At the r2SCAN meta-GGA level, pyrochlore Pr2Ru2O7 shows a first-neighbor distance r(Ru–O) of 2.02 angstrom and a first-neighbor distance r(Pr–O) of 2.26 angstrom.